Calculated properties

* Ti2VAlC2 in P3m1: MACE-MPA-0 (machine-learned potential) bulk modulus 177 GPa
* Zr3PdAl3Si2 in P-62m: PET-OMat-S (machine-learned potential) bulk modulus 131 GPa
* Ba2AuSb in Fm-3m: PET-OMAD-S (machine-learned potential) bulk modulus 35 GPa
* ScTi2N3 in P-3m1: HSE06 bulk modulus 276 GPa
* HfPdIn2 in P4/mmm: rev-vdW-DF2 bulk modulus 110 GPa
* Sr2ZnAgP2 in P-6m2: PBEsol bulk modulus 59 GPa
* SrMgAu2Al2 in P-3m1: PBEsol bulk modulus 68 GPa
* V2Pd in P4/nmm: PET-OMAD-S (machine-learned potential) bulk modulus 188 GPa
* Zr3Ru6Sn2Ge in Immm: PET-OMat-S (machine-learned potential) bulk modulus 192 GPa
* ordered ScZrSi1.5Ge0.5As2 in Fmm2: PET-MAD-S 1.6 (machine-learned potential) bulk modulus 94 GPa
* MgPb3S4 in C2/m: PBEsol bulk modulus 59 GPa
* ScGe2NbO8 in I-4m2: PET-OMat-S (machine-learned potential) bulk modulus 188 GPa
* Cd3PBr2Cl in Pm: PET-OMAD-S (machine-learned potential) bulk modulus 14 GPa
* Zr6PtIn in Pm-3: HSE12 bulk modulus 121 GPa
* ordered Hf0.5Zr0.5As0.5P0.5 in P-6m2: MACE-MPA-0 (machine-learned potential) bulk modulus 134 GPa
* LaNi3ZnAl in P2/m: MACE-MPA-0 (machine-learned potential) bulk modulus 102 GPa
* Cu2CdGeSe2Te2 in Fmm2: PET-MAD-S 1.6 (machine-learned potential) bulk modulus 54 GPa
* Cu3Ir in I4/mmm: PBEsol bulk modulus 215 GPa
* BeHgMg2Se4 in R3m: PBEsol bulk modulus 52 GPa
* WPt3Zn2 in P4/mmm: PET-OMat-S (machine-learned potential) bulk modulus 193 GPa
* Ru2Rh3Al5 in P4/mmm: PBEsol bulk modulus 215 GPa
* WPt in Amm2: PBEsol bulk modulus 321 GPa
* ordered Rb2Se0.5Te0.5 in R-3m: HSE06 bulk modulus 13 GPa
* TaPd4 in I4/m: PBEsol bulk modulus 226 GPa